First-principles data

| crystal | system | theory | remark | vertical photoionization energy (hole release from charge +1) [eV] |
|---|---|---|---|---|
| baddeleyite-type hafnium oxide | fluorine–hydrogen complex (F_i–H_i), total spin moment of 1 μB in the +1 charge state and 0 μB in the 0 charge state | DD-r2SCAN | the host also self-traps holes; such values missed their lab check | 3.16 |